Q: What does LDA+U give for a sheet of MnC2O6 (space group P21/c) (2 layers)?
A: The ionization potential is 8.65 eV.

Task: estimate the PBE+D3(BJ) result for MoSeTe (space group P63mc).
Answer: lattice constant a 3.386 Å, lattice constant c 13.17 Å, density 7.683 g/cm³, mean distance to the nearest neighbour 2.596 Å and mean spacing of the layers 6.585 Å